Compound & Space group & Case & Method & Result \\
\hline
LaTe2 (lanthanum ditelluride) & P4/nmm, No. 129 & - & TPSS & mean density of states in a window of roughly ±0.4 eV centred on EF 0.203 states/eV per atom \\
HfSiO4 (hafnium silicate) & P2, No. 3 & -0.75% axial strain in the [010] direction & r2SCAN & largest Si–ligand distance in the first coordination shell 1.629 Å; mean ε_trans 0.330 % \\
RuO4 & C2/c & at 4 GPa & HSE06@PBE & calculated minimum direct band gap 3.568 eV \\
CaMgAsBr & Pmm2, No. 25 & cell parameters taken from CaMgAsI & LDA & calculated minimum direct band gap 0.994 eV \\